{"compound": "gas-phase ligand-exchange reaction PtCl2(CO)2 + BH3 → PtHCl(CO)2 + BH2Cl", "method": "ωB97X-D3(BJ)", "ΔS‡(298 K, 1 bar) relative to separated reactants on the singlet surface [J/(mol K)]": -147.8, "ZPVE term in the enthalpy barrier for the singlet channel with respect to infinitely separated reactants [kJ/mol]": 11.3}
{"compound": "Ir", "space_group": "Fm-3m", "system": "dissolved Mo", "method": "PBEsol on r2SCAN geometries", "remark": "the same calculation in r2SCAN missed its lab check on differences between solutes; this route is in doubt", "equilibrium E_a for diffusion via vacancies, from the ground-state site [eV]": 4.91}
{"compound": "low-density non-crystalline InGaZnO4 (mass density 5.53 g/cm³)", "system": "Zn atom (bonded to 4 O; 3.25 Å from the defect) at interstitial H (charge -1; as H on metal; nearest metals Zn at 1.6 Å, In at 2.0 Å, Zn at 3.2 Å, Zn at 3.3 Å and In at 3.7 Å)", "method": "LAK on r2SCAN geometries", "remark": "such values missed their lab check; a learned potential made the glass; usually not the lowest form at this charge", "QCC C_Q for Zn-67 [MHz]": 22.9}
{"compound": "regular near-interface Si–Si bond in SiO2/Si0.75Ge0.25(001) (Si0.75Ge0.25 pseudomorphic to Si)", "system": "1.6 Å into the Si0.75Ge0.25 from interface 1, total charge 0, reaction: Si-Si + NH3 → Si-NH2 + H-Si", "method": "r²SCAN", "remark": "one path at one site in one model; not checked against measurements", "backward barrier [eV]": 1.71}
{"compound": "an interstitial O2 molecule in amorphous In-Ga-Zn oxide (In:Ga:Zn = 5:1:3)", "system": "mean over sites beside voids", "method": "HISS", "remark": "a learned potential made the glass; not checked against measurements, and a related check on crystals missed; the sites that gave a value needn't be typical", "(0/2-) CTL below the CBM [eV]": 0.76}
{"compound": "Pb (elemental lead)", "space_group": "Fm-3m", "system": "(223) slab, miscut from (111), without reconstruction", "method": "r2SCAN+rVV10 on rescaled PBEsol geometries", "remark": "not checked against measurements", "work function φ [eV]": 3.9, "lab value": "Pb (Fm-3m): work function 4.1 eV (photoelectric)"}
{"compound": "Y3Os8B6", "space_group": "Fmmm", "system": "r²SCAN geometry, a < b < c setting", "method": "r2SCAN + spin-orbit coupling", "average carrier speed at the Fermi level [×10⁵ m/s]": 2.37}
{"compound": "amorphous Si3N4 with 4.3 NH2 and 4.3 NH per nm²", "system": "reaction Mo(CO)6 → MoC6O6(NH2)* (in which the surface's Si-N bond parts, with what it took from the surface in brackets) at a full inhibitor layer of butanal (bound by butanal → C4H8O*; 0.9 per nm²), 1.16 nm² cell, gas at 10 Pa", "method": "transition-state theory on r2SCAN+rVV10", "remark": "not checked against measurements; from a constrained structure, not a true saddle; its edge-sharing tetrahedra may be unusually reactive; one patch of a glass that a learned potential made; the product can fall back, so it assumes a further step that takes 1 s; the slab has a lower form; with estimated vibrations", "lg(r_net / s⁻¹) per site, competing pathways excluded, T = 150 °C": -11.5, "lg(r_net / s⁻¹) per site, competing pathways excluded, T = 250 °C": -9.4, "lg(r_net / s⁻¹) per site, competing pathways excluded, T = 350 °C": -9.4}